wurtzite GaN in P63mc, As_i defect, charge +3, no free-carrier scattering, 1e20 defects/cm³ by r²SCAN + T-matrix and Boltzmann transport (remark: this method missed its lab check on dopants that give free carriers; the defect's scattering is probably a little low) => mean phonon-defect scattering rate from the force-constant change alone (1 THz) 0.41 ns⁻¹, mean phonon-defect scattering rate from the force-constant change alone (1.5 THz) 4.7 ns⁻¹, mean phonon-defect scattering rate from the force-constant change alone (2 THz) 140 ns⁻¹, mean phonon-defect scattering rate from the force-constant change alone (3 THz) 85 ns⁻¹, mean phonon-defect scattering rate from the force-constant change alone (4 THz) 140 ns⁻¹, mean phonon-defect scattering rate from the force-constant change alone (6 THz) 150 ns⁻¹
gaseous AsMe2(OtBu), name: (tert-butoxy)dimethylarsine by G0W0@ωB97X-D3(BJ)//ωB97X-D3(BJ) => binding energy of occupied level 1 (counted from the highest, with levels of like energy grouped) 8.7 eV, binding energy of occupied level 2 (counted from the highest, with levels of like energy grouped) 9.7 eV, binding energy of occupied level 3 (counted from the highest, with levels of like energy grouped) 11.0 eV, binding energy of occupied level 4 (counted from the highest, with levels of like energy grouped) 11.5 eV, binding energy of occupied level 5 (counted from the highest, with levels of like energy grouped) 12.5 eV, binding energy of occupied level 6 (counted from the highest, with levels of like energy grouped) 12.8 eV
Zn2SnO4 (P4122) with Ta on 6.25% of the Sn sites (7.7×10²⁰ cm⁻³), periodic array of neutral dopants, at the undoped r2SCAN lattice, no spin-orbit coupling by LAK on r²SCAN geometries (remark: the same calculation in HSE06 missed its lab check) => calculated change in the band gap on doping (between the host-like band edges) 0.067 eV
the aqueous cleavage of the Si-O bond of Si(OH)2F-OSi(OH)3 (a cluster model of SiO2) by HF2⁻, 4 further explicit waters, etchant at 1 mol/L, associative path by PBE0-D3(BJ)/SMD//B3LYP-D4 (remark: this method missed its lab check; the vibrations don't confirm a saddle) => Gibbs energy barrier at 25 °C (largest rise from the reactants or any minimum reached first) 48.2 kJ/mol, log10 of the Eyring rate per bond in s⁻¹ (25 °C, 1 mol/L of etchant) 4.3
a Ge dangling bond (backed by two Si and one Ge) near the interface of SiO2 on relaxed Si0.25Ge0.75(001), 0.9 Å into the Si0.25Ge0.75 from interface 1, total charge 0, reaction: Ge-H → bare Ge + H on a nearby anion by HSE06 + transition-state theory with a kT/h prefactor (remark: one path at one site in one model; this method missed its lab check) => log10 of the zero-point-corrected forward rate per second (at 125 °C) -12.9, log10 of the zero-point-corrected forward rate per second (at 400 °C) -2.1
amorphous InGaZnO4 with 6.9 OH per nm², band of the Ga-O stretch of OH bonded to Ga (the higher in wavenumber of 2 such; one mode per cell) at the reacting site before the step O-ZrCl3* + H2O → O-ZrCl2(OH)* + HCl (earlier: ZrCl4 binds at O-H and loses Cl as HCl), 1.2 nm² cell by DFT (PBEsol) (remark: such values missed their lab check in r2SCAN+rVV10; one small patch, and a learned potential made the glass; other bonds also changed, which the equation doesn't show) => harmonic wavenumber 667 cm-1
Sn single atom + V_S(top) in free-standing 1T-TiS2 monolayer by HSE06+rVV10 on r²SCAN+rVV10 geometries (remark: not checked against measurements) => barrier to pass through the sheet from its deepest site 3.11 eV
α-Al2O3 in R-3c, Y on Al's site next to a vacancy of O, charge -1, spin 1/2, about C1 symmetry, nucleus: Al with 5 O at 1.82 to 2.05 Å, 2.7 Å from the atom with the most spin by DD-PBE0 on HSE06 geometries => quadrupole coupling eQVzz/h of ²⁷Al -10.7 MHz, net spin on the atom (in its Voronoi cell) 0.225 electrons
Si(100)-(2×1):H,NH2 (one of each per dimer, NH2 at the same end of every dimer in a row), band of the Hf-N stretch of N bonded to two C and Hf (mixed with the motion of the slab's own bonds; the lower in wavenumber of 2 such; one mode per cell) at the reacting site after the step N-H* + Hf(NEtMe)4 → N-Hf(NEtMe)3* + HNEtMe, 1.2 nm² cell by r²SCAN+rVV10 (remark: not checked against measurements; the product may have lower forms; less sure, as it couples to atoms that were held) => infrared intensity (per cell, field normal to the surface) 0.0 km/mol
bixbyite In2O3(111) with a bridging hydroxyl coverage of 3.4 OH/nm², reaction O-H* + Si2Cl6 → O-Si(SiCl3)Cl2* + HCl (first ligand exchange; SiCl3 = trichlorosilyl), 1.78 nm² cell by transition-state theory on rev-vdW-DF2//r²SCAN+rVV10 (remark: r2SCAN+rVV10 missed its lab check on barriers; a more strongly bound state lies off this path; other bonds change too) => log10 of the rate constant of crossing the barrier in s⁻¹ (from the adsorbed state, 100 °C) 6.4, log10 of the rate constant of crossing the barrier in s⁻¹ (from the adsorbed state, 200 °C) 7.6, log10 of the rate constant of crossing the barrier in s⁻¹ (from the adsorbed state, 300 °C) 8.3, log10 of the rate constant of crossing the barrier in s⁻¹ (from the adsorbed state, 400 °C) 8.8
interstitial O near the interface of monoclinic ZrO2(001) on amorphous SiO2, 3.6 Å into the monoclinic ZrO2 from interface 1, bonded to 1 O + 3 Zr at charge +2, bonded to 3 Zr at charge -2 by TASK (remark: one site in one model; includes a wider rearrangement of the stack; the defect moves or rebonds away from this site; its depth differs with its charge; the same calculation in HSE06 missed its lab check) => effective correlation energy U (charge -1) -1.54 eV
a free-standing (011) film of 8 cation layers cut from polar orthorhombic (Pca21) HfO2, polar axis c, with 1 HF taken up on each face per 37 Å² cell by LDA on r²SCAN+rVV10 geometries (remark: not checked against measurements; includes the effect of the field from its faces' net charge; the bare film is only metastable; it may have no barrier to the lower form; only metastable) => energy change from the bare film (per HF taken up, negative if favorable) -2.713 eV
sinoite (Si2N2O), Ni_Si defect, net spin 3 μB at charge -1 and 2 μB at charge -2 by HISS (remark: such values missed their lab check) => relaxation energy (charge -1, from the geometry of charge -2) 0.95 eV, Huang Rhys factor (charge -1, from the geometry of charge -2) 17, effective phonon energy (charge -1, along the -1/-2 configuration coordinate) 45 meV, relaxation energy (charge -2, from the geometry of charge -1) 0.94 eV, Huang Rhys factor (charge -2, from the geometry of charge -1) 18, effective phonon energy (charge -2, along the -1/-2 configuration coordinate) 44 meV
clean anatase TiO2(101) surface, surface Ti atom (bonded to 5 O, and to Cl of the adsorbate; 0.8 Å below the adsorbate-free surface's top heavy atom; one of 3 alike) beside intact adsorbed ZrCl4, coverage 0.86 per nm² by HSE06 ΔSCF on r²SCAN+rVV10 geometries (remark: its lab check passed, but had no case like this; less sure, as electrons probably drifted into a level that the hole pulls down; less sure for a transition metal in a compound) => core-level Ti 2p3/2 binding-energy shift (relative to the substrate's own line) -0.02 eV
CuCl(110) surface, reaction Cu* + Cl* + 2 CO(g) → Cu vacancy + CuCl(CO)2(g) at a top Cu atom (originally bonded to 3 Cl), 1.60 nm² cell by HSE06-D3(BJ)//r²SCAN+rVV10 (remark: not checked against measurements; the whole slab distorted, so it may not be the real surface) => overall reaction energy per atom removed 0.77 eV
the aqueous cleavage of the Si-O bond of SiF-O at a corner of the prism Si6O9, on the edge between its two triangles, whose other corners bear H (a cluster model of SiO2) by H3PO4, 3 further explicit waters, etchant at 1 mol/L, associative path by B3LYP-D4/C-PCM (remark: this method missed its lab check; the vibrations don't confirm a saddle) => Gibbs energy rise at 25 °C (between the two points that set ωB97M-V's barrier) 57.3 kJ/mol
Al2SbAs in P-4m2, Pd_Al defect, an ordered alloy, in the growth that favours it most, with chemical potentials relative to the elements of -1.36 eV for Pd and -0.48 eV for Al by r²SCAN+rVV10 with HSE06 band edges (remark: the defect may not keep this charge in a larger cell; not checked against measurements) => formation energy with Fermi level at valence band top (charge +2) 2.82 eV
F⁻-mediated scission of the Si-Si σ bond in SiH3-SiH3 in water (cluster model of silicon), 1 further explicit water, etchant at 1 mol/L, associative path by LC-ωPBE-D3(BJ)/SMD//B3LYP-D4 (remark: this method missed its lab check; no saddle was found, so a constrained structure stands in for it; in ωB97M-V/SMD it lies below a neighboring minimum, so is no barrier from that side; with so few waters the separated reactants lie too high, so the etchant seems too reactive) => Gibbs energy of the second transition state relative to the separated reactants (Si-Si breaks, 25 °C) 63.9 kJ/mol
the aqueous cleavage of the Ge-Ge bond of Ge(GeH3)(OH)2-GeH3 (a cluster model of germanium) by water, 1 further explicit water, in pure water, an alternative to the lowest path found, direct path with no adduct by ωB97M-V/C-PCM//B3LYP-D4 (remark: this method missed its lab check; ωB97M-V's barriers for Ge and SiGe are far above those from measured etch rates) => Gibbs energy barrier at 25 °C (largest rise from the reactants or any minimum reached first) 163.4 kJ/mol
Ag in Fm-3m, Cd_Ag at the (111) CTB by r²SCAN (VASP) (remark: not checked against measurements) => segregation energy (on the site nearest the fault plane, negative if bound) -0.011 eV
reaction MoH2Cp2* → MoHCp2* + H* on Mo(321) precovered with 6.6 CO per nm², 1.67 nm² cell by rev-vdW-DF2 (remark: this method missed its lab check on clean surfaces' barriers; an adsorbate's ring lies on the surface, and has nearly left its metal) => activation barrier from the adsorbed reactant 0.38 eV
zinc-blende GaAs, W_i defect, charge +2, spin 1, about C3v symmetry, nucleus: As with 4 Ga at 2.46 to 2.55 Å and 1 W at 2.85 Å, 2.85 Å from the atom with the most spin, mean of 3 alike by PBEsol on HSE06 geometries (remark: the isotropic part lacks core polarization; in a test radical the isotropic part was over 25% off the all-electron value) => isotropic ⁷⁵As hyperfine coupling a -2.37 MHz, axial ⁷⁵As hyperfine coupling b (A∥ = a + 2b) 6.13 MHz
ScF3(100) surface at a six-coordinate site, reaction ScI* + 2 F* → Sc vacancy + ScF2I(g) at a top Sc atom (originally bonded to 6 F), 1.62 nm² cell by HSE06-D3(BJ)//r²SCAN+rVV10 (remark: not checked against measurements; includes a rearrangement of the surface; the vacancy's form may be peculiar to r2SCAN+rVV10) => desorption energy of the etch product 5.08 eV
oxygen vacancy with incorporated hydrogen near the interface between amorphous Hf0.5Zr0.5O2 and the amorphous SiO2 beneath it, 0.3 Å into the amorphous Hf0.5Zr0.5O2 from interface 1 by TASK (remark: one site in one model; shallow levels aren't counted; the passivant doesn't stay bonded at the defect; includes a wider rearrangement of the stack; its depth differs with its charge) => stable charge with the Fermi level at the VBM of amorphous Hf0.5Zr0.5O2 3 e, stable charge with the Fermi level at the CBM of amorphous Hf0.5Zr0.5O2 -1 e